Calculated properties

Compound & Space group & System & Method & Remark & Result \\
\hline
single adatom of Si on a one-layer-thick WSe$_{2}$ sheet & - & - & rev-vdW-DF2 & not checked against measurements & adsorption energy relative to the free atom (negative = bound) -1.195 eV \\
diamond cubic Si & Fd-3m & Au on Si's site next to interstitial vanadium (V, which isn't a vacancy), charge -1, spin 3/2, about C3v symmetry, nucleus: V with 9 Si at 2.49 to 2.72 Å and 1 Au at 2.61 Å, part of the defect and with the most spin & PBEsol on HSE06 geometries & transition-metal guests' couplings missed their lab check; sensitive to the k-mesh; rough, as it's sensitive to the k-mesh; the orbital term is left out, and may be large & Fermi contact contribution to the ⁵¹V hyperfine coupling 8.72 MHz; axial anisotropy (A$_{∥}$ − A$_{iso}$)/2 of the ⁵¹V hyperfine tensor -9.44 MHz \\
ZnO (P63mc) with Tl on 2.78% of the Zn sites (1.2×10²¹ cm⁻³) & - & periodic array of neutral dopants, at the undoped r2SCAN lattice, no spin-orbit coupling & TASK on r²SCAN geometries & not checked against measurements; its carriers are neither clearly free nor bound & mean energy of the minority-spin Tl s level in the conduction band (above the valence band edge) 2.32 eV; bottom of the minority-spin Tl s level in the conduction band (above the valence band edge) 2.04 eV; top of the minority-spin Tl s level in the conduction band (above the valence band edge) 2.40 eV; filling of the minority-spin Tl s level in the conduction band 0.0 %; share on Tl of the minority-spin Tl s level in the conduction band 33 % \\
HCl attack on a Zn(OH)(H$_{2}$O)$_{2}$-TeH cluster representing ZnTe with Zn–Te bond rupture in aqueous medium & - & 3 additional explicit water molecules, 1 M preassociated etchant, incoming ligand binds to the metal first & ωB97M-V/SMD//B3LYP-D4 & this method missed its lab check; includes the metal's uptake of water; the metal may hold too few waters & electronic complexation energy (reactant complex minus separated reactants) -134.4 kJ/mol; electronic energy of the first transition state (Zn-Cl bond formation) relative to the separated reactants -124.8 kJ/mol; ΔE$_{el}$ of the intermediate vs. separated reactants (scissile bond intact, new non-aqua ligand on the metal) -152.7 kJ/mol; electronic energy of the second transition state (Zn–Te bond breaking) with respect to the isolated reactants -100.4 kJ/mol; relative electronic energy of the product complex (separated reactants set to zero) -109.8 kJ/mol \\
corundum (Al$_{2}$O$_{3}$) & - & Ca atom occupying an Al lattice site neighboring a F atom occupying an O lattice site ($\mathrm{Ca_{Al}}$–$\mathrm{F_{O}}$), defect charge of -2 & r2SCAN meta-GGA & - & Bader charge of one Al atom 2.0 Å from the defect center 2.44 e; Bader charge of one Al atom 2.2 Å from the defect center 2.43 e; 2-atom average of the O net atomic charge (Bader) at 2.4 Å from the defect center -1.63 e; Bader charge of one Al atom 2.6 Å from the defect center 1.35 e; 2-atom average of the O net atomic charge (Bader) at 2.7 Å from the defect center -1.65 e; Bader charge of one O atom 2.8 Å from the defect center -1.66 e \\
rutile (O$_{2}$Ti) & - & Os atom occupying a Ti lattice site ($\mathrm{Os_{Ti}}$), total magnetization (μB): 2 for q = 0, 1 for q = -1 & HSE06 hybrid DFT & depends on the cell's size & mass-weighted atomic displacement between the relaxed 0 and -1 charge states 2.55 amu^½ Å; maximum displacement of any atom between the q = 0 and q = -1 geometries 0.12 Å \\
a-Si$_{3}$N$_{4}$ (4.3 F nm⁻², 4.3 NH nm⁻²) & - & etch step (*N)2(*NH)SiF + HF(g) + NH3(g) → (*N)2SiF2···*NH2 + NH3(g) (HF adding across the Si-N back bond (to *NH), with NH3 as the proton's relay), initial Si coordination: F 1.59, N 1.69, N 1.80, N 1.84 Å, cell area 1.16 nm² & rev-vdW-DF2//r²SCAN+rVV10 & r2SCAN+rVV10 missed its lab check on barriers; its edge-sharing tetrahedra may be unusually reactive; one patch of a glass that a learned potential made; one site of one small amorphous model; other bonds change too; the surface is metastable, as it has a lower form & barrier height ΔE‡ above the adsorbed pre-reaction complex 0.51 eV; E(TS) − E(separated reactants) -0.88 eV; ΔE‡_rev (adsorbed products → TS) 2.47 eV; overall energy barrier (largest increase from any state to a subsequent one, including desorption) 0.68 eV \\
non-crystalline In–Ga–Zn oxide with [In]:[Ga]:[Zn] = 3:1:1 & - & O atom (bonded to 2 In and 1 Zn; 3.73 Å from the defect) at an O vacancy (charge 0; the missing O was bonded to 1 In and 2 Ga; nearest metals In at 1.4 Å, Ga at 1.8 Å, Ga at 2.3 Å, In at 3.5 Å and In at 3.5 Å) & LAK on r²SCAN geometries & such values missed their lab check; a learned potential made the glass; it may ionize in a larger cell & ¹⁷O quadrupole coupling C_Q (eQV_zz/h) 4.90 MHz \\
w-AlN & - & Pd atom occupying an Al lattice site ($\mathrm{Pd_{Al}}$), charge 0, spin 3/2, about C3v symmetry, nucleus: Pd with 4 N at 2.08 to 2.10 Å, part of the defect and with the most spin & HSE06 hybrid DFT & transition-metal guests' couplings missed their lab check; the orbital term is left out, and may be large & ¹⁰⁵Pd axial hyperfine constant b (with A∥ = a + 2b) 1.48 MHz \\
Al$_{3}$Ni & Pnma & cementite-type, c < a < b, (010) plane sheared toward [100], other stresses relaxed & GGA-PBEsol & - & true stress in shear at 21% strain 10.8 GPa; true stress in shear at 22.8% strain 10.6 GPa; true stress in shear at 24.5% strain 9.73 GPa \\
amorphous In-Ga oxide (In:Ga = 1:5) & - & O atom (bonded to 1 In and 2 Ga; 2.09 Å from the defect) at interstitial H (charge -1; as a hydroxyl; nearest metals Ga at 2.5 Å, Ga at 2.6 Å, Ga at 2.8 Å, Ga at 3.0 Å and Ga at 3.2 Å) & r2SCAN meta-GGA & such values missed their lab check; a learned potential made the glass; metals trap two of the electrons, and in HSE06 such forms are almost never as stable as charge +1; includes a lasting rearrangement of the glass & ¹⁷O quadrupole coupling C_Q (eQV_zz/h) 3.92 MHz; quadrupole asymmetry parameter η 0.74 \\
reaction Ru(cymene)(tmm)* → Ru(tmm)* + cymene* on Ru(0001) precovered with 5.0 H per nm² & - & 1.59 nm² cell, cymene: p-cymene, tmm: trimethylenemethane & harmonic transition-state theory on rev-vdW-DF2 & this method missed its lab check on clean surfaces' barriers; the search may have missed a lower arrangement of the layer; any barrier to entering the layer is left out; the saddle is mainly another motion than the bond's breaking; may be too fast, as any rise to the separated fragments isn't counted & common logarithm of the reaction probability per surface collision from the gas phase at 300 °C, layer blocking not included 0.0 \\